Simulation summary

Task: estimate the DFT-PBEsol result for a (101)-oriented surface of tetragonal Cr-Co compound Cr₂Co in #139 (9.4 Å film).
Answer: density of electronic states g(E) within roughly 0.2 eV on either side of the Fermi level 1.276 states/eV per atom

Task: estimate the WC result for the (010) surface of BaPt2InSn in P21/m (7.0 Å film).
Answer: density of electronic states g(E) within roughly 0.2 eV on either side of the Fermi level 0.560 states/eV per atom

Q: What does DFT (LDA) give for hexagonal WCoGe (tungsten cobalt germanide) in #189?
A: The density of electronic states g(E) within roughly 0.2 eV on either side of the Fermi level is 1.282 states/eV per atom, the spin polarisation of the electronic states near the Fermi level is -13.39 % and the largest single-site spin moment (m_max) is 0.411 Bohr magnetons.

Task: estimate the MS-PBEl result for cubic PaO₂ (protactinium oxide) in #225.
Answer: density of electronic states g(E) within roughly 0.2 eV on either side of the Fermi level 0.924 states/eV per atom and average v_F 1.924 10⁵ m/s

Task: estimate the N12 result for the (010) surface of Mg3Zn3Ga2 in Cmcm (10.2 Å film).
Answer: density of electronic states g(E) within roughly 0.2 eV on either side of the Fermi level 0.327 states/eV per atom

Q: What does optB86b-vdW give for an isolated sheet of monoclinic Hf1 Sb1 Te4 in #12 (2 layers)?
A: The density of electronic states g(E) within roughly 0.2 eV on either side of the Fermi level is 0.402 states/eV per atom.

Task: estimate the DFT-PBEsol result for a (100)-oriented surface of tetragonal Co-Pt-Ni compound Co₂PtNi in #139 (7.2 Å film).
Answer: density of electronic states g(E) within roughly 0.2 eV on either side of the Fermi level 1.361 states/eV per atom, spin polarisation of the electronic states near the Fermi level -69.89 % and largest single-site spin moment (m_max) 1.952 Bohr magnetons

Task: estimate the hybrid DFT (HSE06) result for rhombohedral La-Ir-Pd-Al compound LaIr₂PdAl₄ in #166.
Answer: density of electronic states g(E) within roughly 0.2 eV on either side of the Fermi level 0.311 states/eV per atom

Task: estimate the r²SCAN+rVV10 result for a (010)-oriented surface of orthorhombic Al3 Au2 Ni1 Sc2 Zr1 in #38 (18.7 Å film).
Answer: density of electronic states g(E) within roughly 0.2 eV on either side of the Fermi level 0.571 states/eV per atom

Task: estimate the HSE12 result for a (100)-oriented surface of monoclinic Fe-Pd-Ag compound Fe₂Pd₈Ag in #12 (13.2 Å film) (remark: doubtful: the cells may be in different spin or electronic states, so their differences needn't come from the stated change).
Answer: density of electronic states g(E) within roughly 0.2 eV on either side of the Fermi level 0.288 states/eV per atom and spin polarisation of the electronic states near the Fermi level -31.55 %

Task: estimate the hybrid DFT (HSE06) result for tetragonal PdNiP (palladium nickel phosphide) in #129.
Answer: density of electronic states g(E) within roughly 0.2 eV on either side of the Fermi level 0.490 states/eV per atom

Q: What does r²SCAN+rVV10 give for a (001)-oriented surface of orthorhombic Sc₆Rh₅Ge (scandium rhodium germanide) in #71 (13.7 Å film)?
A: The density of electronic states g(E) within roughly 0.2 eV on either side of the Fermi level is 0.520 states/eV per atom.

Q: What does HSEsol give for a (110)-oriented surface of tetragonal Sc-Hf-Pd compound Sc₄HfPd₅ in #123 (9.2 Å film) (remark: doubtful)?
A: The density of electronic states g(E) within roughly 0.2 eV on either side of the Fermi level is 0.541 states/eV per atom.

Task: estimate the HSE12 result for a (001)-oriented surface of tetragonal Rh-Pt compound Rh₂Pt in #139 (11.5 Å film).
Answer: density of electronic states g(E) within roughly 0.2 eV on either side of the Fermi level 0.958 states/eV per atom

Task: estimate the hybrid DFT (HSE06) result for rhombohedral Sc-Hf-Al compound Sc₄HfAl₂ in #166.
Answer: density of electronic states g(E) within roughly 0.2 eV on either side of the Fermi level 0.661 states/eV per atom

Task: estimate the r²SCAN+D3(BJ)-ATM result for LaAuZn2 in Cmcm.
Answer: density of electronic states g(E) within roughly 0.2 eV on either side of the Fermi level 0.590 states/eV per atom

Q: What does DFT (r2SCAN) give for a thin (110)-oriented layer of Ru-Co-Cu-Al compound Ru₂CoCuAl₄ (about 8 Å thick, with Ir for the outermost Al)?
A: The density of electronic states g(E) within roughly 0.2 eV on either side of the Fermi level is 0.618 states/eV per atom, the spin polarisation of the electronic states near the Fermi level is -8.75 % and the largest single-site spin moment (m_max) is 1.950 Bohr magnetons.

Task: estimate the r²SCAN+SOC result for a (001)-oriented surface of monoclinic Ta₂V₂C₃ (tantalum vanadium carbide) in #12 (10.0 Å film).
Answer: density of electronic states g(E) within roughly 0.2 eV on either side of the Fermi level 0.491 states/eV per atom

Task: estimate the DFT (r2SCAN) result for a (110)-oriented surface of L21 GdCu₂In (7.0 Å film).
Answer: density of electronic states g(E) within roughly 0.2 eV on either side of the Fermi level 0.524 states/eV per atom, spin polarisation of the electronic states near the Fermi level 7.37 % and largest single-site spin moment (m_max) 6.912 Bohr magnetons

Q: What does hybrid DFT (HSE06) give for tetragonal W-Pt-Cu compound W₄Pt₅Cu in #123?
A: The density of electronic states g(E) within roughly 0.2 eV on either side of the Fermi level is 0.470 states/eV per atom.

Q: What does DFT-PBEsol give for the (001) surface of PtPd4Cu4 in I4/mmm (3.7 Å film)?
A: The density of electronic states g(E) within roughly 0.2 eV on either side of the Fermi level is 1.077 states/eV per atom.

Task: estimate the DFT-PBEsol result for a (110)-oriented surface of tetragonal Nb-V-Mo compound NbV₂Mo in #123 (6.5 Å film).
Answer: density of electronic states g(E) within roughly 0.2 eV on either side of the Fermi level 1.356 states/eV per atom

Q: What does HLE17 give for the (110) surface of YRhPdZn in F-43m (6.8 Å film) (remark: doubtful)?
A: The density of electronic states g(E) within roughly 0.2 eV on either side of the Fermi level is 0.547 states/eV per atom.

Task: estimate the DFT-PBEsol result for a thin (010)-oriented layer of Au-Cu-Ga compound Au₄CuGa (about 11 Å thick ({001} on the underlying tetragonal axes), with Pd for the outermost Au) (remark: doubtful).
Answer: density of electronic states g(E) within roughly 0.2 eV on either side of the Fermi level 0.509 states/eV per atom

Q: What does DFT-PBEsol give for the (001) surface of TaVB3 in Cmcm (7.6 Å film)?
A: The density of electronic states g(E) within roughly 0.2 eV on either side of the Fermi level is 0.301 states/eV per atom.

Task: estimate the HSE12s result for a (110)-oriented surface of tetragonal Pd-Ag-Ga compound Pd₂AgGa in #123 (4.1 Å film) (remark: doubtful).
Answer: density of electronic states g(E) within roughly 0.2 eV on either side of the Fermi level 0.443 states/eV per atom

Q: What does DFT (r2SCAN) give for a (100)-oriented surface of tetragonal La-Pd-Al compound LaPd₅Al₂ in #139 (8.3 Å film)?
A: The density of electronic states g(E) within roughly 0.2 eV on either side of the Fermi level is 0.446 states/eV per atom.

Q: What does DFT-PBEsol give for Zr2Ni3Sn2 in R3m?
A: The density of electronic states g(E) within roughly 0.2 eV on either side of the Fermi level is 0.492 states/eV per atom.

Q: What does DFT (r2SCAN) give for a (10-10)-oriented surface of hexagonal Co-In-Bi compound CoIn₆Bi₂ in #189 (13.8 Å film)?
A: The density of electronic states g(E) within roughly 0.2 eV on either side of the Fermi level is 0.493 states/eV per atom.

Task: estimate the r²SCAN+D3(BJ) result for a (001)-oriented surface of tetragonal CaPd₄P₂ (calcium palladium phosphide) in #136 (5.5 Å film) (remark: doubtful).
Answer: density of electronic states g(E) within roughly 0.2 eV on either side of the Fermi level 0.728 states/eV per atom

Q: What does GAM give for the (100) surface of MnNi3 in I4/mmm (8.8 Å film)?
A: The density of electronic states g(E) within roughly 0.2 eV on either side of the Fermi level is 1.030 states/eV per atom, the spin polarisation of the electronic states near the Fermi level is -64.89 % and the largest single-site spin moment (m_max) is 3.991 Bohr magnetons.

Task: estimate the DFT (r2SCAN) result for a (110)-oriented surface of ThSi2-type YSi₂ in #141 (8.3 Å film).
Answer: density of electronic states g(E) within roughly 0.2 eV on either side of the Fermi level 0.408 states/eV per atom